{"compound": "Ru(0001)/a-HfO2/Ru(0001)", "system": "model's 10 Ru atoms bonded to nine Ru and one Hf in the electrode in a stack", "method": "PBEsol on r2SCAN geometries", "remark": "atoms' shifts narrowly missed their lab check; one small model of the interface; the stack has a lower, rebuilt form", "average Ru 3d core-level shift in the initial-state approximation, relative to the mean binding energy inside the electrode [eV]": -0.41, "Ru 3d ΔBE (initial state, min) vs. the electrode-interior average [eV]": -0.51, "maximum initial-state Ru 3d core-level shift relative to the mean line inside the electrode [eV]": -0.29}